First-principles data

At the DFT-r2SCAN level, MnPdAs (P-62m, no. 189) (remark: the magnetic order is undecided) shows a μ_0M_s of 0.98 T, an absolute value of the spin polarization at E_F of 75 % and a FM stabilisation energy against the most favourable competing order of 4 meV per magnetic atom.
According to DFT-r2SCAN, Sr₆Y₂NiPt (Amm2, no. 38) has a μ_0M_s of 0.00 T.
According to r²SCAN+rVV10, K3Ni2P2 (C2/m) has a μ_0M_s of 0.00 T, an absolute value of the spin polarization at E_F of 0.0 % and a FM stabilisation energy against the most favourable competing order of -10 meV per magnetic atom.
At the r²SCAN+rVV10 level, Ba₂Pt₂I (P6₃/mmc, no. 194) (remark: the magnetic order is undecided) shows a μ_0M_s of 0.02 T, an absolute value of the spin polarization at E_F of 24 % and a FM stabilisation energy against the most favourable competing order of 0.0 meV per magnetic atom.
At the r²SCAN+rVV10 level, ThIr3B2 (P6/mmm) shows a μ_0M_s of 0.03 T, an absolute value of the spin polarization at E_F of 10 % and a FM stabilisation energy against the most favourable competing order of 5 meV per magnetic atom.